First-principles data

Within r2SCAN+rVV10, KBP2O7 [P-1, no. 2] (remark: without LO-TO splitting) is found to have a highest phonon wavenumber at q = 0 (without LO–TO splitting) of 1328 1/cm. Li3ClF6 [C2/m, no. 12] was studied in HSE06 (remark: without LO-TO splitting), where its highest phonon wavenumber at q = 0 (without LO–TO splitting) equals 653 1/cm. NaLiI2 [I-42d, no. 122] was studied in r²SCAN (remark: without LO-TO splitting), where its highest phonon wavenumber at q = 0 (without LO–TO splitting) equals 286 1/cm. Within r2SCAN+rVV10, Pb2ThS4 [I-42d] (remark: without LO-TO splitting) is found to have a highest phonon wavenumber at q = 0 (without LO–TO splitting) of 295 1/cm. Within r²SCAN, CdZn(SeCN)4 [I-4] (remark: without LO-TO splitting) is found to have a highest phonon wavenumber at q = 0 (without LO–TO splitting) of 2212 1/cm. MoTeSe [Pnma] was studied in r²SCAN (remark: without LO-TO splitting), where its highest phonon wavenumber at q = 0 (without LO–TO splitting) equals 323 1/cm. lead(II) oxide [Pnma, no. 62] was studied in r2SCAN+rVV10 (remark: without LO-TO splitting), where its highest phonon wavenumber at q = 0 (without LO–TO splitting) equals 532 1/cm. Li4CuSbO5 [C2/m, no. 12] was studied in r²SCAN (remark: without LO-TO splitting), where its highest phonon wavenumber at q = 0 (without LO–TO splitting) equals 701 1/cm.